DFT results

HSE06 predicts that Al$_\text{Si}$ in Co$_{2}$HfSi$_{2}$ in I4/mmm, No. 139 (substituted fraction x = 1/10) has an energy of substitution of 1.08 eV.
r2SCAN predicts that Ga substituting for Si in WTi2C2Si in P63/mmc (1 in 8) has an energy of substitution of -0.23 eV.
r2SCAN predicts that P substituting for Se (next to 1 Mn and 2 Pt) in a sheet of MnPt2Se6 (1 in 18) has an energy of substitution of 1.17 eV.
r2SCAN predicts that Au$_\text{Ag}$ in Ag$_{2}$LaPd$_{4}$ in I4/mmm, No. 139 (substituted fraction x = 1/8) has an energy of substitution of -0.38 eV.
PBEsol predicts that Al$_\text{Si}$ (next to 2 Ni) in HfNiPt$_{2}$Si$_{4}$ in Pm, No. 6 (substituted fraction x = 1/16) has an energy of substitution of -0.19 eV.
MACE-MPA-0 (machine-learned potential) gives Nb$_\text{Y}$ in tetragonal yttrium dicarbide (substituted fraction x = 1/8) an energy of substitution of 2.26 eV.
HSE06 predicts that Ru$_\text{Ti}$ in B11 AuTi in P4/nmm, No. 129 (substituted fraction x = 1/16) (remark: doubtful: it includes the strain energy of another functional's geometry) has an energy of substitution of 0.96 eV.
PET-OMat-S (machine-learned potential) gives vanadium on the Ta site (13-fold site) in MnTa$_{3}$ in P4/mmm, No. 123 (substituted fraction x = 1/24) an energy of substitution of 0.26 eV.
AM05 predicts that Ge$_\text{Si}$ (10-fold site) in AuCo$_{2}$Si$_{4}$ in R$\bar{3}$m, No. 166 (substituted fraction x = 1/16) (remark: doubtful: it includes the strain energy of another functional's geometry) has an energy of substitution of 0.89 eV.
r²SCAN+rVV10 predicts that Co$_\text{Ni}$ (site 4 of 5) in NbNi$_{14}$Zn in P4/mmm, No. 123 (substituted fraction x = 1/28) has an energy of substitution of 0.36 eV.
PBEsol predicts that Ga$_\text{Mn}$ in Cu3Au-type MnPt$_{3}$ (substituted fraction x = 1/8) has an energy of substitution of -0.46 eV.
r2SCAN predicts that Fe$_\text{W}$ in GeSi$_{3}$VW in Amm2, No. 38 (substituted fraction x = 1/6) has an energy of substitution of 1.08 eV.
HSE06 gives Sb$_\text{Bi}$ (6-fold site) in Ba$_{3}$Bi$_{4}$Li$_{4}$ in C2/m, No. 12 (substituted fraction x = 1/12) an energy of substitution of -0.28 eV.
LAK predicts that Pb$_\text{Sb}$ in CoSbZn in F$\bar{4}$3m, No. 216 (substituted fraction x = 1/8) (remark: doubtful: it includes the strain energy of another functional's geometry) has an energy of substitution of 1.29 eV.
HSE06 predicts that S$_\text{F}$ in Br$_{4}$F$_{2}$OsRb$_{2}$ in C2/m, No. 12 (substituted fraction x = 1/8) has an energy of substitution of 3.37 eV.
LDA gives Ag$_\text{Zn}$ (6-fold site) in Zn$_{2}$TiO$_{4}$ (zinc orthotitanate) in P4$_{3}$22, No. 95 (substituted fraction x = 1/8) (remark: doubtful: it includes the strain energy of another functional's geometry) an energy of substitution of 3.87 eV.